Calculated properties

According to r²SCAN molecular dynamics, one impact of a neutral 15 eV He atom on uncovered W(100) substrate (incident at 90° to the surface plane, undeflected path 0.53 and 1.73 Å from W atoms at the top and 1.5 Å below it, respectively, target temperature 0 K, depth increasing inward from the highest host atom) (remark: one trajectory, not a mean) has a distance from the projectile to the nearest atom at 14.3 fs of 1.75 Å, a distance from the projectile to the nearest atom at 16.9 fs of 2.36 Å, a distance from the projectile to the nearest atom at 22 fs of 2.71 Å, a distance from the projectile to the nearest atom at 24.5 fs of 2.76 Å, a distance from the projectile to the nearest atom at 27 fs of 2.97 Å and a distance from the projectile to the nearest atom at 32 fs of 3.70 Å.